DFT results

| Compound | Case | Theory | E_HOMO − E_vac of the slab before the reaction step [eV] | Position of the initial slab's lowest empty electronic state relative to E_vac [eV] | Δμ_z per cell at the TS relative to the surface before reaction (z along the outward normal) [e Å] |
|---|---|---|---|---|---|
| hydroxylated α-cristobalite SiO₂(101) (single silanols, 4.9 OH/nm²) | reaction O-W(NtBu)2(NMe2)* + H2O → O-W(NtBu)(NHtBu)(NMe2)(OH)* (addition across a double bond; following O-H* + W(NtBu)2(NMe2)2 → O-W(NtBu)2(NMe2)* + HNMe2; the grafted W is bonded to one O of the surface), slab area 1.63 nm² per cell | r2SCAN+rVV10 | -5.58 | -1.39 | 0.11 |